Simulation summary

* PbCuI₃ (lead copper iodide) (P3̄m1): r2SCAN+rVV10 formation energy with respect to competing phases 33 meV per atom
* NaErCl₄ (sodium erbium chloride) (P2/c): r2SCAN+rVV10 (remark: 4f levels left out) calculated energy gap 5.38 eV
* Hf4Ga2C3 (P-3m1): r2SCAN calculated density 10.97 g/cm^3, formation energy with respect to competing phases 93 meV per atom, cohesive energy 6.80 eV/atom, density of states at the Fermi level 0.47 per eV per atom
* platinum with successive overlayers of Co₂, Pt₂ and Ag₂: Quantum ESPRESSO (ultrasoft) work function 4.78 eV, cap work of separation 5.11 J m-2